DFT results

With ωB97M-V/SMD//B3LYP-D4, we obtain for the aqueous cleavage of the Ge-O bond of Ge(OH)3-OGe(OH)3 (a cluster model of GeO2) by water (2 further explicit waters, in pure water, associative path) (remark: this method missed its lab check) a gas-phase electronic part of the Gibbs energy barrier at 25 °C of -38.6 kJ/mol, a continuum solvation part of the Gibbs energy barrier at 25 °C of 20.4 kJ/mol, a zero-point part of the Gibbs energy barrier at 25 °C of 20.0 kJ/mol, a thermal enthalpy part of the Gibbs energy barrier at 25 °C of -9.9 kJ/mol and an entropic (-TΔS) part of the Gibbs energy barrier at 25 °C of 67.7 kJ/mol.